Simulation summary

GGA-PBEsol run on Ba₄BiO₆ (R3̄c, #167) finished: formation energy = -2.27 eV/atom
r²SCAN run on Ti₂SiGeO₈ (I4̄m2, #119) finished: formation energy = -2.77 eV/atom
GGA-PBEsol run on CdCrRh₂ (P4/mmm, #123) finished: formation energy = -0.10 eV/atom
HSE run on Hf₅Mn₄Ru (P4/mmm, #123) (remark: doubtful: it relaxed to a cell whose proportions differ from the given one's by over 8%) finished: formation energy = 0.03 eV/atom
PET-OMat-S (machine-learned potential) run on KErS2 (P63/mmc) finished: formation energy = -1.89 eV/atom
MACE-MPA-0 (machine-learned potential) run on Ga₆IrTeSe (P6̄2c, #190) finished: formation energy = -0.19 eV/atom
GGA-PBEsol run on strontium hexafluorogermanate (Fm3̄m, #225) finished: formation energy = -3.07 eV/atom
r²SCAN run on Fe₄IrCd₅ (P4/mmm, #123) (remark: doubtful: it includes the strain energy of another functional's geometry) finished: formation energy = 0.39 eV/atom
GGA-PBEsol run on ScHfNi₄Al₂ (P6̄m2, #187) finished: formation energy = -0.63 eV/atom
HSE run on La₃GeS₂ (C2/m, #12), C2/m ordering (remark: doubtful: it includes the strain energy of another functional's geometry) finished: formation energy = -1.94 eV/atom
GGA-PBEsol run on Ca₂AlNbO₆ (Fm3̄m, #225) finished: formation energy = -3.09 eV/atom
GGA-PBEsol run on TiCu₃ (Pm3̄m, #221) finished: formation energy = 0.12 eV/atom